{"compound": "benzaldehyde adsorbed on bare W(110)", "system": "molecular adsorption, coverage 0.88 nm⁻²", "method": "rev-vdW-DF2", "shortest adsorbate–surface O–W distance [angstrom]": 1.98}
{"compound": "atomic O on unsupported 1L WSe2", "system": "coverage of 0.66 nm⁻²", "method": "r2SCAN+rVV10", "shortest adsorbate–surface O–W distance [angstrom]": 1.99}
{"compound": "butanal adsorbed on bare monoclinic WO3(001)", "system": "molecular adsorption, coverage 0.92 nm⁻²", "method": "r2SCAN+rVV10", "shortest adsorbate–surface O–W distance [angstrom]": 2.26, "largest Δr(C–C) upon adsorption [angstrom]": -0.023, "largest C-O bond length change upon adsorption [angstrom]": 0.022, "largest C-H bond length change upon adsorption [angstrom]": -0.014}